Simulation summary

Compound	Space group	System	Functional	Remark	Result
Zr monomer on Ru(10-10)	-	-	transition-state theory on r2SCAN+rVV10 with PBEsol's prefactor	this method missed its lab check on barriers; the slab's magnetism may be an artefact; only a scale, as the barrier is under 3 kT	surface-diffusion hop rate per path, lowest-barrier direction, 100 °C 9.7e+10 s⁻¹; surface-diffusion hop rate per path, lowest-barrier direction, 250 °C 2e+11 s⁻¹; surface-diffusion hop rate per path, lowest-barrier direction, 400 °C 2.9e+11 s⁻¹
Ir	Fm-3m, cubic	solute Ca atoms	RPBE on r2SCAN geometries	the same calculation in r2SCAN missed its lab check on differences between solutes	equilibrium activation energy for diffusion by the vacancy mechanism, relative to its most stable site 3.43 eV